DFT results

- Dy2GeI2 (space group P-3m1): r2SCAN+rVV10 energy spacing of the two uppermost valence bands 0.00 eV
- AgZn2GaS4 (space group I-42m): r²SCAN energy spacing of the two uppermost valence bands 0.00 eV
- Sr4N2BrCl (space group R-3m): r²SCAN energy spacing of the two uppermost valence bands 0.00 eV
- C15H16ClNO2S (space group P-1): r2SCAN+rVV10 energy spacing of the two uppermost valence bands 0.00 eV